First-principles data

According to PET-MAD-S 1.6 (machine-learned potential), zinc-blende AlP has an empirical Vickers hardness estimate of 7.212 GPa, a longitudinal sound velocity vl (polycrystalline) of 7.821 km s⁻¹, a speed of sound (shear waves, polycrystal) of 4.514 km s⁻¹ and a Debye temperature from elastic constants of 544.9 K. Measurements on AlP (F-43m) find a microindentation hardness of 5.5 GPa and a Debye temperature of 687 K (300 K).
At the GFN1-xTB (tight binding) level, diamond-cubic Ge (Fd-3m) shows an empirical Vickers hardness estimate of 5.023 GPa, a longitudinal sound velocity vl (polycrystalline) of 4.796 km s⁻¹, a speed of sound (shear waves, polycrystal) of 2.593 km s⁻¹ and a Debye temperature from elastic constants of 297.2 K. When it is measured, the Knoop hardness is 780 kgf/mm² (diamond, 300 K), the longitudinal speed of sound is 5.32 km/s, the transverse speed of sound is 3.18 km/s (298 K, quasi-isotropic) and the Debye temperature is 374 K (pure).
At the PET-OMat-S (machine-learned potential) level, zinc-blende GaSb shows an empirical Vickers hardness estimate of 4.578 GPa, a longitudinal sound velocity vl (polycrystalline) of 4.032 km s⁻¹, a speed of sound (shear waves, polycrystal) of 2.393 km s⁻¹ and a Debye temperature from elastic constants of 253.8 K. Measurements on it find a microindentation hardness of 469 kgf/mm² (zinc blende, 20 g load, PMT-3 microhardness tester), a longitudinal speed of sound of 4.26 km/s (298 K), a transverse speed of sound of 2.52 km/s and a Debye temperature of 266 K (zincblende, 300 K).
At the PET-MAD-S 1.6 (machine-learned potential) level, B4SbAs3 (No. 215) shows an empirical Vickers hardness estimate of 16.35 GPa, a longitudinal sound velocity vl (polycrystalline) of 6.995 km s⁻¹, a speed of sound (shear waves, polycrystal) of 4.448 km s⁻¹ and a Debye temperature from elastic constants of 593.3 K.
According to GFN1-xTB (tight binding), alpha-Sn (No. 227) has an empirical Vickers hardness estimate of 2.573 GPa, a longitudinal sound velocity vl (polycrystalline) of 3.773 km s⁻¹, a speed of sound (shear waves, polycrystal) of 1.725 km s⁻¹ and a Debye temperature from elastic constants of 177.9 K. Experiment gives it a Debye temperature of 210 K (gray). Experiment gives Sn (I41/amd) a Knoop hardness of 7.1 kgf/mm² (100 g load, mechanically polished) and a transverse speed of sound of 1.67 km/s (298 K). Experiment gives Sn (phase not stated) a longitudinal speed of sound of 3.32 km/s (bulk (plate) velocity).
At the PET-MAD-S 1.6 (machine-learned potential) level, B4PN3 (No. 215) shows an empirical Vickers hardness estimate of 39.05 GPa, a longitudinal sound velocity vl (polycrystalline) of 13.77 km s⁻¹, a speed of sound (shear waves, polycrystal) of 8.925 km s⁻¹ and a Debye temperature from elastic constants of 1494 K.
At the MACE-MPA-0+D3(BJ) (machine-learned potential) level, In4PN3 (P-43m) shows an empirical Vickers hardness estimate of 5.479 GPa, a longitudinal sound velocity vl (polycrystalline) of 5.088 km s⁻¹, a speed of sound (shear waves, polycrystal) of 2.404 km s⁻¹ and a Debye temperature from elastic constants of 309.6 K.
According to optB88-vdW, Al4N3P (No. 215) has an empirical Vickers hardness estimate of 13.27 GPa, a longitudinal sound velocity vl (polycrystalline) of 9.565 km s⁻¹, a speed of sound (shear waves, polycrystal) of 5.471 km s⁻¹ and a Debye temperature from elastic constants of 773.9 K.